Simulation summary

Crystal & System & Functional & Remark & E$_{act}$ (adsorbed reactants → TS) [eV] & TS energy relative to isolated reactants [eV] & E$_{a}$,rev [eV] & E$_{a}$,overall (largest value of later-state energy minus earlier-state energy) [eV] \\
\hline
amorphous SiO$_{2}$ with a surface OH concentration of 4.1 × 10¹⁴ cm⁻² & etch step (*O)2SiF2 + PF5(g) → (*O)SiF3 + *OPF4 (PF5 breaking the Si-O back bond; once the site has reacted with 1 HF), Si site with initial bond lengths Si-F 1.57, 1.58 Å and Si-O 1.59, 1.61 Å, breaking the 1.59 Å bond, 1.45 nm² cell & HSE06-D3(BJ)//r2SCAN+rVV10 & r2SCAN+rVV10 missed its lab check on barriers; one patch of a glass that a learned potential made; one site of one small amorphous model; the surface is metastable, as it has a lower form & 1.44 & 0.91 & 1.48 & 1.44 \\